{"compound": "diamond cubic Si", "space_group": "Fd-3m", "system": "In on Si's site, charge 0, spin 1/2, about Cs symmetry, nucleus: Si with 3 Si at 2.33 to 2.35 Å and 1 In at 2.53 Å, 4.13 Å from the atom with the most spin, mean of 2 alike", "method": "DD-PBE0 on HSE06 geometries", "remark": "the cell is far too small for this state", "atomic spin population (Voronoi partitioning) [electrons]": 0.022}